| Compound | Space group | System | Theory | Remark | Result |
|---|---|---|---|---|---|
| Zr4N3 | P-1 | Ti substituting for Zr (5-fold site), 1 in 16 | WC | - | density of states N(E) averaged over approximately E_F ± 0.4 eV 0.385 states/eV per atom |
| trigonal B2 Ba1 Be2 F2 O6 Zn1 | P3̄, No. 147 | - | GGA-PBEsol | - | G_Hill 62.80 GPa; isotropic Young's modulus in the Voigt–Reuss–Hill (VRH) scheme 157.1 GPa; elastic tensor component C11 308.6 GPa; elastic tensor component C12 101.4 GPa |
| rhombohedral Sb2 Se2 Te1 | R3̄m, No. 166 | P_Sb defect, 1/14 substitution | r²SCAN | doubtful: it includes the strain energy of another functional's geometry | substitutional energy 0.6 eV |
| orthorhombic B2 Fe5 | Cmmm, No. 65 | - | AM05 | - | net spin moment 1.5 μ_B/atom |